First-principles data

| crystal | system | method | remark | harm. freq. [cm⁻¹] |
|---|---|---|---|---|
| α-cristobalite SiO2(101) with 4.9 single silanols per nm² | band of the bend of OH bonded to Ge (the lower in wavenumber of 2 such; one mode per cell) at the reacting site after the step Ge-O-H* + Hf(NMe2)4 → Ge-O-Hf(NMe2)3* + HNMe2 (earlier: GeCl4 binds at O-H and loses Cl as HCl, then H2O replaces the grafted group's Cl with OH, releasing HCl (three times)), 1.6 nm² cell | rev-vdW-DF2 | such values missed their lab check in r2SCAN+rVV10; the product may have lower forms | 1202 |